First-principles data

[r²SCAN+rVV10] NpTlLiCl6 (P-31c, trigonal): calculated smallest direct band-gap energy E_g,dir = 1.73 eV, calculated E_gap with SO coupling = 1.55 eV
[HSE06] Au2Am(SO4)4 (C2/m): calculated smallest direct band-gap energy E_g,dir = 1.98 eV
[HSE06] CaV4O8 (C2/m): calculated smallest direct band-gap energy E_g,dir = 1.80 eV
[HSE06] Be2Eu2SiO7 (P-421m, tetragonal): calculated smallest direct band-gap energy E_g,dir = 3.39 eV
[r²SCAN+rVV10] ordered PbI1.5Cl0.5 (P-3m1, trigonal): calculated smallest direct band-gap energy E_g,dir = 2.51 eV, calculated E_gap with SO coupling = 1.80 eV
[HSE06] Pm3OSF5 (Pm, monoclinic) (remark: 4f levels left out): calculated smallest direct band-gap energy E_g,dir = 4.66 eV
[HSE06] CaCl2·4H2O (P21/c): calculated smallest direct band-gap energy E_g,dir = 7.00 eV, calculated E_gap with SO coupling = 6.94 eV
[r²SCAN] HgYRbO3 (P21/m, monoclinic): calculated smallest direct band-gap energy E_g,dir = 2.87 eV, calculated E_gap with SO coupling = 2.75 eV
[HSE06] Cu2YSrBaTlO7 (Pm, monoclinic): calculated smallest direct band-gap energy E_g,dir = 2.82 eV, calculated E_gap with SO coupling = 2.24 eV
[HSE06] In2Cd3S6 (R3, rhombohedral): calculated smallest direct band-gap energy E_g,dir = 2.28 eV, calculated E_gap with SO coupling = 2.28 eV
[HSE06] RuCdSr2O6 (C2/m, monoclinic): calculated smallest direct band-gap energy E_g,dir = 0.80 eV
[r²SCAN+rVV10] C11H11N3O (P-1, triclinic): calculated smallest direct band-gap energy E_g,dir = 3.82 eV